First-principles data

Task: estimate the HSE06 result for Au incorporated on the Ag sublattice (next to 8 Ag and 4 Zn) in Ag-Zn compound Ag₄Zn [C2/m, no. 12] (substitution level 1/28).
Answer: substitution energy E_sub -0.32 eV

Q: What does PBEsol give for Sb incorporated on the Sn sublattice (site 1 of 2) in lanthanum tin phosphide (La₈Sn₅P) [I-4, no. 82] (substitution level 1/10)?
A: The substitution energy E_sub is -0.87 eV.

Task: estimate the vdW-DF-C09 result for Cl substituting for O (3-fold site) in La2PbSnO6 [R3] (1 in 24) (remark: doubtful: it includes the strain energy of another functional's geometry).
Answer: substitution energy E_sub 2.75 eV

Q: What does MACE-MPA-0 (machine-learned potential) give for P incorporated on the Se sublattice in molybdenum copper selenide (MoCu₃Se₄) [P-43m, no. 215] (substitution level 1/16)?
A: The substitution energy E_sub is 0.71 eV.

Task: estimate the r2SCAN result for Ti incorporated on the Sc sublattice in magnesium scandium tantalum oxide (Mg₂ScTaO₆) [R3, no. 146] (substitution level 1/4) (remark: doubtful).
Answer: substitution energy E_sub 2.10 eV

Q: What does HSE06 give for Cd incorporated on the Mg sublattice in Mg-La compound Mg₃La₄ [Cmmm, no. 65] (substitution level 1/12)?
A: The substitution energy E_sub is -0.50 eV.

Task: estimate the r²SCAN+SOC result for B substituting for C in Hf2ZnC [P63/mmc] (1 in 8) (remark: doubtful: it includes the strain energy of another functional's geometry).
Answer: substitution energy E_sub 1.40 eV

Q: What does r²SCAN+SOC give for Sb incorporated on the Nb sublattice (next to 2 C and 4 N) in TiNb₃C₂N₂ [I4/mmm, no. 139] (substitution level 1/12) (remark: doubtful: it includes the strain energy of another functional's geometry)?
A: The substitution energy E_sub is 6.00 eV.

Task: estimate the r2SCAN result for Ti substituting for Pd in TaPd [P4/nmm] (1 in 16).
Answer: substitution energy E_sub 1.33 eV

Q: What does r2SCAN give for Hf substituting for Zr (13-fold site) in Zr6ZnN [P-1] (1 in 18)?
A: The substitution energy E_sub is 0.05 eV.

Q: What does r2SCAN give for Cd incorporated on the Al sublattice in Sc-Co-Al-Sn compound Sc₃CoAl₃Sn₂ [P31m, no. 157] (substitution level 1/9)?
A: The substitution energy E_sub is 0.66 eV.

Task: estimate the revTPSS result for Te incorporated on the S sublattice in Pb₃SSe₂ [C2/c, no. 15] (substitution level 1/6) (remark: doubtful: it includes the strain energy of another functional's geometry).
Answer: substitution energy E_sub 0.50 eV

Q: What does TM give for Pt incorporated on the Si sublattice (site 3 of 3) in β′-Mg₉Si₅ (substitution level 1/10) (remark: doubtful: it includes the strain energy of another functional's geometry)?
A: The substitution energy E_sub is -0.85 eV.

Q: What does MACE-MPA-0+D3(BJ) (machine-learned potential) give for Cl incorporated on the Se sublattice in Sb₄S₂SeTe₃ [P1, no. 1] (substitution level 1/4)?
A: The substitution energy E_sub is -0.56 eV.

Task: estimate the r²SCAN+SOC result for Ca substituting for Mg in MgNiIn5 [P4/mmm] (1 in 4).
Answer: substitution energy E_sub -1.62 eV

Q: What does LDA give for S incorporated on the P sublattice (next to 1 Ga and 3 In) in In₅Ga₂P₂As₅ [Cm, no. 8] (substitution level 1/6) (remark: doubtful: it includes the strain energy of another functional's geometry)?
A: The substitution energy E_sub is -0.26 eV.